DFT results

With HSE06 ΔSCF on r²SCAN+rVV10 geometries, we obtain for a Hf atom (in HfI3; bonded to 3 I, and to 3 O of the surface) of reacted HfI4 (split into HfI3 (on Hf and O) and I (on Hf)) on hydroxylated m-HfO$_2$(-111) slab with 2.3 singly coordinated and 2.3 bridge-bonded OH groups per nm² of surface (θ = 0.76 nm⁻²) (remark: its lab check passed, but had no case like this; other products may be lower; less sure for a transition metal in a compound) a hafnium 4f7/2 core-electron binding energy shift (ΔCEBE) from the same level in the substrate of 0.62 eV.